r2SCAN+rVV10//rev-vdW-DF2 gives Ru(CH3NC(CH3)NCH2) adsorbed on Ru(10-11) (remark: the same calculation in rev-vdW-DF2 missed its lab check) a formation energy (against Ru(s), CH4(g), NH3(g) and H2(g)) of 3.95 eV.

r2SCAN+rVV10 predicts that Y:ZrO2 in the antipolar Pbca phase, 6.25 cation% Y, with compensating V_O on 1.56% of O sites (εxx = εyy = 0% referred to the polar phase's (111) plane, this phase's own lowest-energy orientation, one SQS realization, Zr30Y2O63) (remark: not checked against measurements) has a calculated band gap (counting any defect levels) of 3.85 eV.

PBE0-D3(BJ)//ωB97X-D3(BJ) gives the gas-phase dissociative ionization e⁻ + Ru(CO)3(py) → Ru(CO)2(py) + CO⁺ + 2 e⁻ (py: pyridine) (remark: not checked against measurements) a thermochemical threshold energy at 0 K of 15.80 eV.

HSE06 predicts that an O vacancy holding two H in amorphous Ga-Zn oxide (Ga:Zn = 1:2) (mean over sites, Fermi level at the conduction band minimum, against ½O2 and ½H2) (remark: a learned potential made the glass; not checked against measurements) has a formation energy (charge +2) of 3.73 eV and a formation energy (charge 0) of 3.63 eV.

r2SCAN+rVV10 gives the reaction SiHCl3(g) → SiCl3* + H* (dissociative adsorption) at two top atoms that surface each other across a trough (bare Si and bare Si) on otherwise H-covered Si(110) (1.25 nm² cell) (remark: this method missed its lab check on barriers) an activation barrier (from the adsorbed state) of 0.25 eV, a transition-state energy (relative to the separated reactants) of -0.06 eV, a reverse barrier of 2.24 eV and an overall barrier (largest rise from any state to a later one) of 0.25 eV.

r2SCAN + T-matrix and Boltzmann transport gives Nb on Ga's site in ZnInGaO4 (R3m) (ordered model, charge +2, no free-carrier scattering, 1e20 defects/cm³, averaged over directions) (remark: this method missed its lab check on dopants that give free carriers; the real, disordered material conducts heat much less well) a lattice thermal conductivity at 300 K (with only the defect's mass change) of 24.5 W/(m K).

LAK ΔSCF on r2SCAN geometries predicts that an O atom (of a hydroxyl; neighbours Ga at 1.98 Å (which has 5 O), Ga at 2.10 Å (5 O), In at 2.14 Å (6 O); H at 1.005 Å; 1.01 Å from the defect) at interstitial H (charge +1; as a hydroxyl; nearest metals Ga at 2.5 Å, Ga at 2.6 Å, In at 2.7 Å, In at 2.8 Å and In at 2.9 Å) in amorphous indium-gallium oxide (2:1 In:Ga) (remark: a learned potential made the glass; without the cell's charged background, about 0.2 eV higher per unit of positive charge) has a core-level O 1s binding-energy shift (relative to its element's mean in the defect-free film) of 1.61 eV.

ωB97M-V/SMD//B3LYP-D4 predicts that the Si-N bond-breaking reaction in wet etching of silicon nitride by aqueous F⁻ (cluster model Si(NHSiH3)(NH2)2-NH2) (1 M etchant, 3 more waters treated explicitly, associative channel) (remark: this method missed its lab check; ωB97M-V's Si-N barriers are far below those from measured etch rates) has a Gibbs energy barrier at 25 °C (largest rise from the reactants or any minimum reached first) of 69.9 kJ/mol, a log10 of the Eyring rate per bond in s⁻¹ (25 °C, 1 mol/L of etchant) of 0.5 and a log10 of the second-order Eyring rate constant per bond in L mol⁻¹ s⁻¹ (25 °C, dilute limit) of 0.5.

HSE06 predicts that vacant O site in amorphous In–Ga–Zn oxide (In:Ga:Zn = 1:1:2) (average over 3 sites with 1 Ga + 2 Zn around the O site, EF at the CBM, relative to ½O2) (remark: a learned potential made the glass; not checked against measurements) has a formation energy (charge +2) of 3.66 eV.

r2SCAN+rVV10 predicts that RuO4 adsorbed on pristine Pt(111) (A = 1.07 nm² per cell) (remark: a structure isn't fully relaxed; its electronic state is in doubt) has a molecular adsorption energy (negative if bound) of -2.36 eV.

PBE0-D3(BJ)//ωB97X-D3(BJ) predicts that the gas-phase dissociative ionization e⁻ + Te(OH)(OiPr) → Te(OiPr)⁺ + OH + 2 e⁻ (remark: not checked against measurements) has a thermochemical threshold energy at 0 K of 10.75 eV.

PBEsol predicts that the band of the Mo-N stretch of N bonded to Mo and Si (mixed with the twist of NH2 bonded to two Si; Si-N stretch of N bonded to Mo and Si; one mode per cell) at the reacting site before the step N-MoF5* + N2H4 → N-MoF4(NHNH2)* + HF (earlier: MoF6 binds at N-H and loses F as HF; one surface proton had also moved) on β-Si3N4(0001) with 6.0 NH2/nm² and 6.0 NH/nm² (in-plane cell area of 1.5 nm²) (remark: not checked against measurements; rough, from few k-points) has an infrared intensity (per cell, summed over both in-plane directions) of 39 km/mol.

ωB97M-V//ωB97X-D3(BJ) gives the gas-phase dissociation WF5(NHMe)⁺ → WF5 + NHMe⁺ (rearranged) (remark: not checked against measurements; the ion is at best metastable) a dissociation energy at 0 K of -0.52 eV.

HSE06 (partly with r2SCAN force constants) + T-matrix and Boltzmann transport gives a Cu interstitial in zinc-blende indium phosphide (q = +1, defect density 1×10²⁰ cm⁻³, RTA at 300 K, without phonon-carrier scattering) (remark: the same calculation in r2SCAN missed its lab check on dopants that give free carriers; the defect's scattering is probably a little low; rough, as it relaxed to another structure than r2SCAN's; that move may be an artifact of one k-point) a phonon frequency (below which 50% of the heat is carried) of 1.2 THz and a phonon mean free path (below which 50% of the heat is carried) of 260 nm.

optB88-vdW//rev-vdW-DF2 gives the reaction AlH(Me-amd)* → Al(Me-amd)* + H* on Al/Ni-terminated NiAl(110) (Me-amd: N,N'-dimethylacetamidinate) (remark: this method puts whole depositions too far uphill) a reaction energy (each species adsorbed separately) of -0.04 eV.

r2SCAN+rVV10 with PBEsol's Born charges and ε∞ gives SrTiO3 in its perovskite form (stress-free, space group Cc, pseudocubic axes a ≤ b ≤ c, single domain at 0 K and fixed strain) (remark: this method missed its lab check; functionals disagree on whether it's polar; the soft mode is very sensitive to the pseudopotentials; the cell is polar, so this may be a frozen ferroelectric's response; its symmetry isn't settled; omits the quantum motion that keeps real SrTiO3 non-polar) a static permittivity along a of 453, a static permittivity along b of 750 and a static permittivity along c of 750.

r2SCAN+rVV10 predicts that a 3-atom Mo cluster on bare Si0.5Ge0.5(100), with buckled dimers (p(2×2)) (lowest-energy structure found, unreacted with the surface) (remark: this method missed its lab check; may include a change of the surface itself; an atom lies within the surface; rests on an intact structure that is metastable against reacting with the surface) has a binding energy per atom against isolated adatoms (positive if bound) of 0.55 eV, an energy to detach one atom as an isolated adatom of 0.69 eV, an energy per atom relative to the bulk metal of 1.59 eV and a binding energy per atom against free atoms (positive if bound) of 4.40 eV.

HSE06 gives a Si vacancy next to N replacing C in 4H-silicon carbide (4H polytype, charge 0, spin 3/2, on the hexagonal site of C and the quasi-cubic site of Si, about Cs symmetry, nucleus: C with 4 Si at 1.87 to 1.90 Å, 2.9 Å from the atom with the most spin, mean of 2 alike) (remark: a state with opposed spins is lower; not HSE06's ground state) an isotropic ¹³C hyperfine coupling a of 6.72 MHz, an axial ¹³C hyperfine coupling b (A∥ = a + 2b) of 1.86 MHz, a net spin on the atom (in its Voronoi cell) of 0.049 electrons, a net s spin on the atom (in its PAW sphere) of 0.004 electrons and a net p spin on the atom (in its PAW sphere) of 0.028 electrons.

r2SCAN + Landauer transport gives C in place of Si at the (131) twin boundary in C54-phase TiSi2 (2.74 at./nm² of solute, a < b < c) (remark: this method missed its lab check on pure metals' clean boundaries; may not be converged) a specific resistance added to the clean boundary's of 0.050 fΩ m², a specific resistance of 2.00 fΩ m², a mean electron reflection probability of 55.5 % and a Landauer conductance per area of 0.2778 ×10¹⁵ S/m².

TASK predicts that an O vacancy near the amorphous Al2O3/β-Ga2O3(-201) interface (z = 3.4 Å into a-Al2O3 (z = 0 at interface 2), bonding neighbors: 3 Al) (remark: one site in one model; a metastable level in HSE06; a nearby site is lower; a lower state of another sort isn't counted; a lower structure may be missing; the same calculation in HSE06 missed its lab check) has a transition level above valence band of β-Ga2O3 (+2/+1) of 4.10 eV.

optB88-vdW//r2SCAN+rVV10 gives the reaction Hf(NMe2)4 → C8H23HfN4* + H* (by C-H scission; Hf(NMe2)4 = tetrakis(dimethylamido)hafnium) at a full inhibitor layer of 3-hexyne (bound by hexyne → C6H9* + ½ H2; 3.4 per nm²) on bare W(110) (1.48 nm² cell) (remark: not checked against measurements; an unconfirmed saddle) a transition-state energy (relative to the separated reactants) of 0.89 eV, an activation barrier (from the adsorbed state) of 1.80 eV and a shift of the transition-state energy by the inhibitor (inhibited less uninhibited surface, each at its best site) of 3.81 eV.

CCSD(T)//PBE0-D3(BJ) predicts that the gas-phase reaction Te(OtBu)2 + NH3 → Te(NH2)(OtBu) + tBuOH (remark: not checked against measurements) has a reaction enthalpy at 298 K of 12.7 kJ/mol.

ωB97M-V without VV10//ωB97X-D3(BJ) gives gaseous SiMe3(NHtBu) (name: (tert-butylamino)trimethylsilane) (remark: not checked against measurements) a mean static electronic polarizability of 18.1 Å³.

rev-vdW-DF2 predicts that the reaction SiOC(CH3)(CHC(CH3)(O))* → acac* + Si* on Si-terminated PtSi(011) (axes b < a < c) (acac: acetylacetonate) (remark: not checked against measurements) has a reaction energy (each species adsorbed separately) of 0.41 eV.

HISS predicts that B replacing Si in alpha-quartz silica (spin magnetic moments of 2 and 1 μB in charge states +1 and 0, respectively, metastable in charge state +1) (remark: the same atoms are lower as another defect; such values missed their lab check) has an effective phonon energy (charge +1, along the +1/0 configuration coordinate) of 38 meV, a relaxation energy (charge 0, from the geometry of charge +1) of 1.94 eV, a Huang Rhys factor (charge 0, from the geometry of charge +1) of 49 and an effective phonon energy (charge 0, along the +1/0 configuration coordinate) of 35 meV.

HSE06 predicts that Ni on Hf's site in monoclinic HfO2 (P21/c) (with the pure elements as reservoirs) (remark: a hybrid suits this metal reservoir poorly; not checked against measurements) has a formation energy with Fermi level in mid gap of 7.64 eV, a most stable charge with Fermi level in mid gap of -2 e, a formation energy with Fermi level at valence band top (charge +2) of 9.19 eV, a formation energy with Fermi level at valence band top (charge +1) of 9.84 eV, a formation energy with Fermi level at valence band top (charge -1) of 11.90 eV and a formation energy with Fermi level at valence band top (charge -2) of 13.32 eV.

CCSD(T)//ωB97X-D3(BJ) predicts that the gas-phase electron-impact dissociative ionization SnO(OH)2 + e⁻ → O⁺ + Sn(OH)2 + 2e⁻ (remark: not checked against measurements) has a thermochemical threshold energy at 0 K of 15.99 eV.

binary-encounter-Bethe (BEB) theory on Hartree-Fock orbitals with an ωB97M-V threshold gives gaseous Zr(NMe2)2 (name: bis(dimethylamido)zirconium) (remark: not checked against measurements; its ionization threshold is unsure; Hartree-Fock's electronic state may differ from DFT's; a ground state's spin is unsure; spin-contaminated) a total electron-impact ionization cross section at 8 eV of 1.11 Å², a total electron-impact ionization cross section at 10 eV of 2.22 Å², a total electron-impact ionization cross section at 12 eV of 3.51 Å², a total electron-impact ionization cross section at 15 eV of 5.54 Å², a total electron-impact ionization cross section at 20 eV of 9.67 Å² and a total electron-impact ionization cross section at 30 eV of 15.6 Å².

r2SCAN+rVV10//rev-vdW-DF2 predicts that the surface reaction SiCl2N(C(CH3)(NCH(CH3)2))(CH(CH3)2)(ads) → SiClN(C(CH3)(NCH(CH3)2))(CH(CH3)2)(ads) + Cl(ads) on CoSi2(110) with Co/Si termination (remark: the same calculation in rev-vdW-DF2 missed its lab check; the saddle has no imaginary mode on a rigid slab) has an activation barrier from the adsorbed reactant of 0.37 eV.

ωB97M-V/SMD//B3LYP-D4 predicts that the second transition state in the aqueous cleavage of the Si-O bond of Si(NH2)3-OSiH3 (a cluster model of silicon oxynitride) by OH⁻ (3 further explicit waters, etchant at 1 mol/L, associative path; at this point: Si-O breaks) has a Si-O Wiberg bond order (bond to the leaving group) of 0.16, an intrinsic atomic orbital charge on the central Si of 1.77 e and an intrinsic atomic orbital charge on the leaving O of -1.09 e.

r2SCAN predicts that heavily Ge-doped GaN (P6₃mc) at a doping level of 6.1×10²⁰ cm⁻³ (1.39% of Ga replaced) (periodic neutral impurities, r2SCAN lattice of the undoped host, spin-orbit coupling neglected) (remark: not checked against measurements) has a band velocity relative to the undoped band's (corrected for the array's band folding, at the Fermi surface) of 1, a spectral weight kept by the unfolded band (at the Fermi surface) of 98 %, a share of the band on Ge (at the Fermi surface) of 1.4 % and a share of the band on the replaced atom before doping (at the Fermi surface) of 0.5 %.

HSE06-D3(BJ)//r2SCAN+rVV10 predicts that the reaction Al(CF3COO)2* + CF3COOH(g) → Al(CF3COO)3* + H* (on O) at a top Al atom (originally bonded to 3 O) on clean (0001)-oriented α-Al2O3 slab (surface area of 1.37 nm² per cell) (remark: not checked against measurements; a state may be metastable) has a reaction energy of the ligand's uptake of -2.16 eV.